DFT results

Within HSE06 on r²SCAN geometries, an O atom (bonded to 1 In, 1 Ga and 2 Zn; 3.20 Å from the defect) at interstitial H (charge -1; as a hydroxyl; nearest metals Zn at 2.3 Å, Zn at 2.6 Å, Zn at 2.6 Å, In at 2.7 Å and Zn at 2.9 Å) in amorphous InGaZnO4 generated with a cooling rate of 3 K/ps (remark: such values missed their lab check; a learned potential made the glass; metals trap two of the electrons, and in HSE06 such forms are almost never as stable as charge +1; includes a lasting rearrangement of the glass) is found to have a ¹⁷O QCC (C_Q) of 3.32 MHz.